First-principles data

Y2RhPt in Amm2 by r2SCAN → n(Y 4d) per atom summed over filled states 1.9, normalized first moment of the occupied Y 4d projected density of states about EF -2.57 eV, n(Rh 4d) per atom summed over filled states 8.5, normalized first moment of the occupied Rh 4d projected density of states about EF -2.17 eV, n(Pt 5d) per atom summed over filled states 9.0, normalized first moment of the occupied Pt 5d projected density of states about EF -3.61 eV
C4H8N2O3 in P21 by r2SCAN+rVV10 → n(C 2p) per atom summed over filled states 2.4, occupied C 2p band centre relative to the VBM -5.32 eV, n(H 1s) per atom summed over filled states 0.6, occupied H 1s band centre relative to the VBM -6.34 eV, n(O 2p) per atom summed over filled states 4.7, occupied O 2p band centre relative to the VBM -2.61 eV
SnNpLi2Se4 in P2/m by r2SCAN → n(Se 4p) per atom summed over filled states 4.7, occupied Se 4p band centre relative to the VBM -2.89 eV
C6H8GdNO9S in P-1 by r2SCAN+rVV10 → n(N 2p) per atom summed over filled states 3.7, occupied N 2p band centre relative to the VBM -6.37 eV, n(H 1s) per atom summed over filled states 0.5, occupied H 1s band centre relative to the VBM -6.42 eV, n(Gd 5d) per atom summed over filled states 1.1, occupied Gd 5d band centre relative to the VBM -4.30 eV
BaSrZrNbO6 in F-43m by r2SCAN → n(O 2p) per atom summed over filled states 5.0, normalized first moment of the occupied O 2p projected density of states about EF -5.74 eV
ZnRu2Ge in Fm-3m by r2SCAN → n(Ge 4p) per atom summed over filled states 2.8, normalized first moment of the occupied Ge 4p projected density of states about EF -4.41 eV
LaMgAuZn in F-43m by r2SCAN → n(Zn 3d) per atom summed over filled states 10, normalized first moment of the occupied Zn 3d projected density of states about EF -7.30 eV
C2H10N2O12S4Zn3 in C2/c by r2SCAN+rVV10 → n(N 2p) per atom summed over filled states 3.9, occupied N 2p band centre relative to the VBM -7.78 eV, n(H 1s) per atom summed over filled states 0.5, occupied H 1s band centre relative to the VBM -6.73 eV, n(Zn 3d) per atom summed over filled states 9.9, occupied Zn 3d band centre relative to the VBM -4.81 eV
HgMgSe2 in P21/m by r2SCAN+rVV10 → n(Hg 5d) per atom summed over filled states 9.9, occupied Hg 5d band centre relative to the VBM -6.73 eV, n(Se 4p) per atom summed over filled states 5.1, occupied Se 4p band centre relative to the VBM -2.30 eV
MnMg13 in C2/m by r2SCAN → n(Mn 3d) per atom summed over filled states 5.8, normalized first moment of the occupied Mn 3d projected density of states about EF -3.21 eV
TiCuKSe2S in P21/m by r2SCAN → n(K 3p) per atom summed over filled states 6.0, occupied K 3p band centre relative to the VBM -14.52 eV, n(Cu 3d) per atom summed over filled states 9.7, occupied Cu 3d band centre relative to the VBM -2.72 eV, n(Ti 3d) per atom summed over filled states 2.6, occupied Ti 3d band centre relative to the VBM -3.25 eV
InCoF5 in C2/c by r2SCAN+U → n(Co 3d) per atom summed over filled states 7.1, occupied Co 3d band centre relative to the VBM -2.11 eV, n(In 5s) per atom summed over filled states 0.4, occupied In 5s band centre relative to the VBM -6.61 eV, n(In 5p) per atom summed over filled states 0.5, occupied In 5p band centre relative to the VBM -4.86 eV
Y2O6Se in I41/acd by r2SCAN → n(Y 4d) per atom summed over filled states 1.2, occupied Y 4d band centre relative to the VBM -2.29 eV, n(Se 4p) per atom summed over filled states 1.4, occupied Se 4p band centre relative to the VBM -6.53 eV, n(O 2p) per atom summed over filled states 4.9, occupied O 2p band centre relative to the VBM -2.52 eV
Tl7SbSe6 in R3 by r2SCAN+rVV10 → n(Se 4p) per atom summed over filled states 4.5, occupied Se 4p band centre relative to the VBM -2.15 eV
Zn8Cu4Mg in I4/mmm by r2SCAN → n(Cu 3d) per atom summed over filled states 9.8, normalized first moment of the occupied Cu 3d projected density of states about EF -3.65 eV, n(Zn 3d) per atom summed over filled states 10, normalized first moment of the occupied Zn 3d projected density of states about EF -7.85 eV
LiYW2O8 in P2/c by r2SCAN → n(Y 4d) per atom summed over filled states 1.1, occupied Y 4d band centre relative to the VBM -2.88 eV, n(W 5d) per atom summed over filled states 3.0, occupied W 5d band centre relative to the VBM -3.88 eV, n(O 2p) per atom summed over filled states 4.8, occupied O 2p band centre relative to the VBM -2.13 eV
LaCu9Zn2 in I41/amd by r2SCAN → n(Zn 3d) per atom summed over filled states 10, normalized first moment of the occupied Zn 3d projected density of states about EF -7.65 eV
BiZnSr2Sb in Cmc21 by r2SCAN+rVV10 → n(Sb 5s) per atom summed over filled states 1.8, occupied Sb 5s band centre relative to the VBM -9.13 eV, n(Sb 5p) per atom summed over filled states 4.8, occupied Sb 5p band centre relative to the VBM -1.98 eV
In2Ti4CN in P-3m1 by r2SCAN → n(C 2p) per atom summed over filled states 3.4, normalized first moment of the occupied C 2p projected density of states about EF -3.63 eV, n(N 2p) per atom summed over filled states 4.1, normalized first moment of the occupied N 2p projected density of states about EF -5.68 eV
Ca3Zn6Ge5 in Pmmn by r2SCAN → n(Zn 3d) per atom summed over filled states 10, normalized first moment of the occupied Zn 3d projected density of states about EF -7.74 eV, n(Ge 4s) per atom summed over filled states 1.7, normalized first moment of the occupied Ge 4s projected density of states about EF -8.62 eV, n(Ge 4p) per atom summed over filled states 4.0, normalized first moment of the occupied Ge 4p projected density of states about EF -2.76 eV
Sn2NiNb6 in P-62m by r2SCAN → n(Nb 4d) per atom summed over filled states 4.3, normalized first moment of the occupied Nb 4d projected density of states about EF -2.07 eV, n(Ni 3d) per atom summed over filled states 8.6, normalized first moment of the occupied Ni 3d projected density of states about EF -3.02 eV, n(Sn 5s) per atom summed over filled states 1.2, normalized first moment of the occupied Sn 5s projected density of states about EF -8.39 eV
AlCu in C2/m by r2SCAN → n(Cu 3d) per atom summed over filled states 9.7, normalized first moment of the occupied Cu 3d projected density of states about EF -4.16 eV, n(Al 3p) per atom summed over filled states 2.5, normalized first moment of the occupied Al 3p projected density of states about EF -4.68 eV
Au3Ag2Ge in Cmmm by r2SCAN → n(Ge 4p) per atom summed over filled states 2.8, normalized first moment of the occupied Ge 4p projected density of states about EF -4.37 eV
K2PuOs3O12 in C2 by r2SCAN → n(Os 5d) per atom summed over filled states 5.1, normalized first moment of the occupied Os 5d projected density of states about EF -5.15 eV, n(O 2p) per atom summed over filled states 4.8, normalized first moment of the occupied O 2p projected density of states about EF -4.09 eV